First-principles data

one Al adatom at the triangular-microfaceted B step of the Ir(111) surface was studied in r²SCAN+rVV10 (remark: this method missed its lab check on metal adatoms; the program warned about an electronic state), where its adsorption energy at the step's foot, from the free atom (negative if bound) equals -5.774 eV.
a bilayer of BiTeI (Te-Bi-I from the bottom) on BiTeI (I-Bi-Te from the bottom) midway between AcB CaB and AcB AbC stacking (stacking written from the bottom layer up, anion sites capitalized) was studied in r²SCAN+rVV10 (remark: not checked against measurements), where its energy relative to AcB CaB stacking equals 25.47 meV per unit cell and its interlayer spacing between the facing atomic planes equals 3.377 Å.
Within transition-state theory on rev-vdW-DF2//r²SCAN+rVV10, the etch step (*Si)2(*SiF)SiF + H2O(g) → (*Si)2SiF(OH) + *SiHF (H2O breaking the Si-Si dimer bond) on fluorine-passivated Si(100)-2×1 surface with one fluorine atom on each dimer atom (1.18 nm² surface cell) (remark: r2SCAN+rVV10 missed its lab check on barriers) is found to have a log10 of the rate constant of crossing the barrier in s⁻¹ (from the adsorbed state, 25 °C) of -6.3, a log10 of the rate constant of crossing the barrier in s⁻¹ (from the adsorbed state, 250 °C) of 1.6 and a log10 of the rate constant of crossing the barrier in s⁻¹ (from the adsorbed state, 600 °C) of 5.8.
Within ωB97M-V//ωB97X-D3(BJ), the oxidative addition reaction RhCl(CO) + PH3 → RhH(PH2)Cl(CO) in the gas phase (remark: this method missed its lab check on transition metals' reaction enthalpies) is found to have a reaction enthalpy at 298 K of -121.9 kJ/mol, a Gibbs energy of reaction at 100 °C and 1 bar of -68.9 kJ/mol, a Gibbs energy of reaction at 200 °C and 1 bar of -55.0 kJ/mol, a Gibbs energy of reaction at 300 °C and 1 bar of -41.3 kJ/mol and a Gibbs energy of reaction at 400 °C and 1 bar of -27.8 kJ/mol.
An O atom (bonded to 1 Ga and 3 Zn; 2.99 Å from the defect) at interstitial H (charge -1; as H on metal; nearest metals Zn at 1.6 Å, Zn at 1.8 Å, Ga at 3.1 Å, Ga at 3.2 Å and Zn at 3.3 Å) in amorphous gallium-zinc oxide (1:1 Ga:Zn) was studied in DFT (r2SCAN) (remark: such values missed their lab check; a learned potential made the glass; usually not the lowest form at this charge), where its quadrupole coupling C_Q of ¹⁷O equals 2.40 MHz and its field-gradient asymmetry η equals 0.86.
An H atom (neighbours Zn at 1.75 Å (which has 3 O), Zn at 1.77 Å (3 O); nearest O at 2.56 and 2.71 Å) at an O vacancy with one H 2.1 Å away (charge 0; as H on metal; the missing O was bonded to 2 In and 1 Zn; the metals nearest to the vacant site are In at 2.1 Å, In at 2.1 Å, Zn at 2.4 Å, Zn at 3.6 Å and Zn at 3.6 Å) in amorphous InGaZnO4 of low density (5.53 g/cm³) was studied in LAK on r²SCAN geometries (remark: a learned potential made the glass; the structure isn't a minimum in HSE06; it may ionize in a larger cell; this form is never the stable one in HSE06), where its net s spin on the atom (in its PAW sphere) equals 0.017 electrons.
Within G0W0@ωB97X-D3(BJ)//ωB97X-D3(BJ), gaseous WI (name: tungsten monoiodide) (remark: not checked against measurements) is found to have a binding energy of occupied level 1 (counted from the highest, with levels of like energy grouped) of 7.9 eV, a binding energy of occupied level 2 (counted from the highest, with levels of like energy grouped) of 8.5 eV, a binding energy of occupied level 3 (counted from the highest, with levels of like energy grouped) of 8.8 eV, a binding energy of occupied level 4 (counted from the highest, with levels of like energy grouped) of 9.6 eV, a binding energy of occupied level 5 (counted from the highest, with levels of like energy grouped) of 10.2 eV and a binding energy of occupied level 6 (counted from the highest, with levels of like energy grouped) of 10.7 eV.
the protolytic ligand substitution of YCl3(g) with CH3CH(CH3)OH(g) that produces Y(CH3CH(CH3)O)Cl2(g) and releases HCl(g) was studied in PW6B95-D3(BJ)//ωB97X-D3(BJ) (remark: the same calculation in ωB97M-V missed its lab check on transition metals' reaction enthalpies), where its reaction enthalpy at 298 K equals 27.9 kJ/mol.
Within ωB97X-D3(BJ), the abstraction reaction IrCl(CO)3 + CH3 → Ir(CO)3 + CH3Cl in the gas phase is found to have a reaction entropy at 298 K and 1 bar of 13.4 J/(mol K) and a zero-point contribution to the reaction enthalpy of 14.8 kJ/mol.
Within r²SCAN on r²SCAN+rVV10 geometries, the reaction Si-O + H2 → Si-H + H-O of one molecule with one Si-O bond in borosilicate glass with four B to 15 Si (modelled as Si30B8O72) (at one 1.63 Å bond picked as typical, with the attacked Si bonded to 4 O, and the leaving O to 2 Si at an angle of 126° to the bond) (remark: barely checked against measurements; the glass is a bond-switching model; probably about 0.2 eV too low, to judge by coupled cluster on molecules) is found to have a transition-state energy (relative to the free gas and the empty glass) of 2.72 eV and an activation barrier (from the molecule's lowest state beside the bond) of 2.69 eV.
the aqueous oxidation of the Si-H bond of SiH(GeH3)2-H (a cluster model of SiGe) by H2O2 with HF (3 further explicit waters, etchant at 1 mol/L, its parts already together, multistep oxidation) was studied in LC-ωPBE-D3(BJ)/SMD//B3LYP-D4 (remark: this method missed its lab check), where its Gibbs energy barrier at 25 °C (largest rise from the reactants or any minimum reached first) equals 164.5 kJ/mol and its log10 of the Eyring rate per bond in s⁻¹ (25 °C, 1 mol/L of preassociated etchant) equals -16.0.
An O atom (neighbours In at 2.06 Å (which has 5 O), In at 2.06 Å (5 O), In at 2.11 Å (6 O); 2.77 Å from the defect) at an O vacancy (charge 0; the missing O was bonded to 3 In and 1 Ga; nearest metals Ga at 1.5 Å, In at 2.0 Å, In at 2.4 Å, In at 2.5 Å and Ga at 3.5 Å) in amorphous indium-gallium oxide (1:1 In:Ga) was studied in r²SCAN with half a core hole (remark: such values missed their lab check; a learned potential made the glass), where its shift of the onset of the O K-edge absorption (relative to the same atom without the defect) equals -0.09 eV and its shift of the centroid of the O K-edge absorption (relative to the same atom without the defect) equals -0.13 eV.
An O atom (of a hydroxyl; neighbours In at 2.26 Å (which has 6 O), In at 2.37 Å (6 O), In at 2.39 Å (5 O); H at 0.973 Å; 0.97 Å from the defect) at interstitial H (charge -1; as a hydroxyl; nearest metals Zn at 2.6 Å, In at 2.7 Å, Ga at 2.8 Å, In at 2.9 Å and In at 2.9 Å) in amorphous 5:1:6 indium-gallium-zinc oxide was studied in DFT (r2SCAN) (remark: such values missed their lab check; a learned potential made the glass; it may ionize in a larger cell; metals trap two of the electrons, and in HSE06 such forms are almost never as stable as charge +1), where its quadrupole coupling C_Q of ¹⁷O equals -5.51 MHz and its field-gradient asymmetry η equals 0.40.
Within BEEF-vdW + harmonic transition-state theory on rescaled rev-vdW-DF2 geometries and vibrations, O diffusion into the Si-terminated ZrSi2(021) surface (axes c < a < b, the most weakly bound atom of an adsorbed layer of 9.8 O atoms/nm² (6 per cell), with the others left on the surface, from its most stable site up to 2.58 Å deep to that 2.58 to 5.16 Å deep) (remark: not checked against measurements; metastable, as a structure with a displaced host atom lies lower) is found to have a log10 of the rate constant in s⁻¹ (200 °C) of -14.7, a log10 of the rate constant in s⁻¹ (300 °C) of -9.9 and a log10 of the rate constant in s⁻¹ (400 °C) of -6.5.
Within r²SCAN+rVV10, the reaction Al-O + H2O → Al-OH + H-O of one molecule with one Al-O bond in a-LaAlO3 (for cleavage of one typical 1.73 Å bond between the Al under attack (bound to 4 O) and the departing O (bound to 2 Al and 2 La, at 84°, 118° and 131° to that bond)) (remark: barely checked against measurements; a learned potential made the glass; other bonds change too; probably about 0.2 eV too low, to judge by coupled cluster on molecules; the search is unsure in glasses with a metal; the attacked bond doesn't fully break) is found to have a transition-state energy (relative to the free gas and the empty glass) of 1.03 eV.
Within r²SCAN on HSE06 geometries, In on Hf's site next to N on O's site in monoclinic HfO2 (P21/c) (charge -1, spin 1/2, on the O site with 3 Hf at a mean 2.08 Å, about C1 symmetry, nucleus: O with 4 Hf at 2.13 to 2.25 Å, 2.94 Å from the atom with the most spin) (remark: this charge is never the stable one) is found to have a quadrupole coupling eQVzz/h of ¹⁷O of -0.68 MHz and a net spin on the atom (in its Voronoi cell) of 0.016 electrons.
An O atom (neighbours Ga at 1.87 Å (which has 4 O), Zn at 1.95 Å (4 O), In at 2.11 Å (3 O); 3.5 Å from the defect) at an O vacancy holding one H (charge 0; as H on metal; the missing O was bonded to 1 In, 1 Ga and 2 Zn; nearest metals In at 1.6 Å, Zn at 2.3 Å, Zn at 2.4 Å, Ga at 2.4 Å and Ga at 3.5 Å) in amorphous 1:1:2 indium-gallium-zinc oxide was studied in HSE06 on r²SCAN geometries (remark: not checked against measurements; a learned potential made the glass; this form is never the stable one in HSE06), where its isotropic ¹⁷O hyperfine coupling equals -68.1 MHz, its principal ¹⁷O hyperfine value (smallest in size) equals -54.2 MHz, its principal ¹⁷O hyperfine value (middle in size) equals -54.6 MHz and its principal ¹⁷O hyperfine value (largest in size) equals -95.5 MHz.
A complex of a Mg-for-Si substitution and a Mg-for-Si substitution (Mg(Si)–Mg(Si)) in 4H-SiC (4H polytype, charge 0, spin 2, on the hexagonal site of Si and the quasi-cubic site of Si, about C1 symmetry, nucleus: Mg with 4 C at 2.06 to 2.13 Å, part of the defect, 2.06 Å from the atom with the most spin) was studied in hybrid DFT (HSE06) (remark: a state with opposed spins is lower; the ground state is unsure), where its quadrupole coupling eQVzz/h of ²⁵Mg equals -7.38 MHz, its field-gradient asymmetry η equals 0.50, its net spin on the atom (in its Voronoi cell) equals 0.137 electrons, its net s spin on the atom (in its PAW sphere) equals -0.008 electrons, its net p spin on the atom (in its PAW sphere) equals 0.049 electrons and its net d spin on the atom (in its PAW sphere) equals 0.020 electrons.
An ordered monolayer of the amine C12H27N (R-NH2 → RNH2*, R = dodecyl) on bare GaN(10-10) (2.43 molecules per nm², 2 per cell) was studied in rev-vdW-DF2 (remark: this kind of calculation missed its lab check; such changes were mostly too negative; protons moved, so the layer isn't quite the equation's product), where its change in work function on coating (the step in the vacuum level, with no band bending) equals -0.89 eV.
Within hybrid DFT (HSE06), a Cr-for-Mg substitution (Cr(Mg)) in MgO (#225) (charge 0, spin 2, about D4h symmetry, nucleus: O with 1 Cr at 2.07 Å and 5 Mg at 2.12 to 2.13 Å, 2.07 Å from the atom with the most spin, mean of 2 alike) is found to have an isotropic ¹⁷O hyperfine coupling a of 1.31 MHz, an axial ¹⁷O hyperfine coupling b (A∥ = a + 2b) of 0.79 MHz, a quadrupole coupling eQVzz/h of ¹⁷O of -1.19 MHz, a field-gradient asymmetry η of 0.00, a net spin on the atom (in its Voronoi cell) of 0.034 electrons and a net s spin on the atom (in its PAW sphere) of -0.001 electrons.
Within harmonic transition-state theory on rev-vdW-DF2, cyclo[CH2CH2CH2CH2CH2CH2CHCH]* → cyclo[CH2CH2CH2CHCH2CH2CHCH]* + H* on Rh(100) (remark: this method missed its lab check on barriers) is found to have a log10 of the forward rate constant in s⁻¹ (200 °C) of 7.3, a log10 of the forward rate constant in s⁻¹ (300 °C) of 8.1, a log10 of the forward rate constant in s⁻¹ (400 °C) of 8.8, a log10 of the backward rate constant in s⁻¹ (300 °C, per site at unit coverages) of 7.5 and a log10 of the reaction probability per collision from the gas (300 °C) of 0.0.
The etch step (*O)SiF3 + HF(g) + H2O(g) → *OH + H2O(g) + SiF4(g) (HF breaking the last Si-O back bond, with H2O as the proton's relay; once the site has reacted with 2 HF) on amorphous SiO2 surface with an OH density of 4.1 nm⁻² (site with one Si atom initially bonded to three F (1.57, 1.57, 1.57 Å) and one O (1.59 Å), 1.45 nm² surface cell) was studied in RPBE//r²SCAN+rVV10 (remark: r2SCAN+rVV10 missed its lab check on barriers; one patch of a glass that a learned potential made; one site of one small amorphous model; the surface is metastable, as it has a lower form), where its activation barrier (from the adsorbed state) equals 0.86 eV, its transition-state energy (relative to the separated reactants) equals -0.01 eV and its reverse barrier (from the adsorbed products) equals 0.53 eV.
Ba-substituted Pbca Hf0.5Zr0.5O2 (antipolar orthorhombic), Ba/(all cations) = 6.25%, compensating O vacancy site fraction = 3.12% (on a (111) polar-phase template at -2% epitaxial strain, in its own energetically favored orientation, one Hf15Zr15Ba2O62 quasirandom configuration) was studied in DFT (r2SCAN) (remark: not checked against measurements), where its energy relative to the polar Pca21 film equals -34.8 meV per formula unit.
Within optB88-vdW//rev-vdW-DF2, the reaction CH2NC* → CH2* + CN* on Ni/Si-terminated NiSi(111) (remark: not checked against measurements) is found to have a reaction energy (each species adsorbed separately) of -0.32 eV.